Computed values

TaNbAs2O10 (space group Amm2, orthorhombic) by N12 (remark: doubtful: it includes the strain energy of another functional's geometry) => formation energy per atom -1.9 eV atom⁻¹
BaMg2Zn (space group R3m, rhombohedral) by MACE-MPA-0 (machine-learned potential) => formation energy per atom -0.1 eV atom⁻¹
CoAuIn4 (space group P4/mmm) by r2SCAN+rVV10 => formation energy per atom -0.1 eV atom⁻¹
Ga2Al2P3Bi (space group P3m1, trigonal) by r2SCAN+SOC => formation energy per atom -0.4 eV atom⁻¹